1. fluorine-on-oxygen substitutional defect in InGaZnO4 (amorphous, 3 K/ps cooling), charge -1, as a fluoride ion, with two electrons trapped near it, with F bonded to In at 2.16 Å, In at 2.19 Å, In at 2.47 Å: r²SCAN (remark: a learned potential made the glass; in a larger cell the conduction band may take its electrons) ω_max of the defect (harmonic, host fixed) 379 cm⁻¹, atoms-in-molecules (AIM) charge on that fluorine atom -0.81 e
2. N_O in a-Ga2O3, charge -1, as a nitride ion, with N bonded to Ga at 1.81 Å, Ga at 1.85 Å, Ga at 1.88 Å: r²SCAN (remark: a learned potential made the glass) ω_max of the defect (harmonic, host fixed) 872 cm⁻¹, atoms-in-molecules (AIM) charge on that nitrogen atom -1.65 e
3. interstitial fluorine in amorphous indium gallium oxide (In:Ga = 1:2), Q = -1, fluoride ion, CN = 2, r(In–F) = 2.10/2.10 Å: r²SCAN (remark: a learned potential made the glass) ω_max of the defect (harmonic, host fixed) 475 cm⁻¹, atoms-in-molecules (AIM) charge on that fluorine atom -0.78 e